{"compound": "CH3CH2I(a) → C2H5(a) + I(a) on the Co(0001) facet", "method": "rev-vdW-DF2", "remark": "this method missed its lab check; the barrier may be too low, as DFT didn't follow the whole path", "forward activation barrier from the adsorbed reactant [eV]": 0.26, "apparent activation barrier, referenced to the gas-phase reactant [eV]": -0.80}
{"compound": "an SnS-type monolayer of SnS", "system": "at -2% strain along the zigzag axis with the other axis held, relaxed from a polar start", "method": "r²SCAN+rVV10", "remark": "not checked against measurements", "shortest Sn–S bond length for 5-coordinate Sn [Å]": 2.58, "longest Sn–S bond length (5-fold coordinated Sn) [Å]": 3.27}
{"compound": "reaction of the SiGe model cluster SiH2(GeH3)-GeH3 with HF2⁻ and NH4⁺ in water that breaks the Si–Ge bond", "system": "1 M pre-complexed etchant, +3 explicit H2O, associative route", "method": "ωB97M-V/C-PCM//B3LYP-D4", "remark": "this method missed its lab check; the change with temperature is unreliable; rough, as its top isn't a saddle; ωB97M-V's barriers for Ge and SiGe are far above those from measured etch rates", "lg(k/s⁻¹) per bond from Eyring theory at 80 °C and c(preassociated etchant) = 1 mol/L": -2.3}
{"compound": "NbO(OH)3⁻(g) → Nb(OH)3(g) + O⁻(g)", "method": "ωB97M-V//ωB97X-D3(BJ)", "remark": "not checked against measurements; a ground state's spin is unsure", "dissociation energy at 0 K [eV]": 6.41}
{"compound": "amorphous MoO3 with 4.1 OH per nm² (a model of molybdenum's native oxide)", "system": "reaction O-H* + HfCpCl3 → O-HfCl3* + CpH (HfCpCl3 = trichloro(cyclopentadienyl)hafnium), 1.46 nm² cell, gas at 10 Pa", "method": "transition-state theory on r²SCAN+rVV10", "remark": "this method missed its lab check on sticking probabilities; one patch of a glass that a learned potential made; with estimated vibrations", "log10 of the net turnover frequency in s⁻¹ at 150 °C, neglecting competing reactions": -6.3, "log10 of the net turnover frequency in s⁻¹ at 250 °C, neglecting competing reactions": -5.5, "log10 of the net turnover frequency in s⁻¹ at 350 °C, neglecting competing reactions": -4.9, "log10 of the net turnover frequency in s⁻¹ at 450 °C, neglecting competing reactions": -4.5}
{"compound": "gaseous [ZnF2]2", "system": "name: zinc difluoride dimer", "method": "PBE0-D3(BJ)//ωB97X-D3(BJ)", "vertical IE [eV]": 12.39}
{"compound": "aluminum", "space_group": "Fm-3m, No. 225", "system": "complex formed by two interstitial oxygen atoms, supercell: 108 sites, separation: 3.35 Å, shared host neighbors: none, Al neighbors of each O: 4", "method": "PBEsol on rescaled r²SCAN geometries", "remark": "not checked against measurements; takes r2SCAN's k-mesh correction, which is too large for this functional; may not be converged with the k-mesh", "E_bind (> 0 attractive, < 0 repulsive) [eV]": 0.039}
{"compound": "Ga dangling bond back-bonded to three N atoms near the HfO2/GaN(0001) interface", "system": "0.7 Å into the GaN from interface 1, the Ga face, (0001), of GaN against HfO2, total charge 0, reaction: Ga• + H2 → Ga-H + H", "method": "HISS", "remark": "one path at one site in one model; the end was held apart, and is no minimum; the released atom ends up bonded, not free; not checked against measurements", "EFS relative to neutral DB + H2(g) [eV]": 1.09}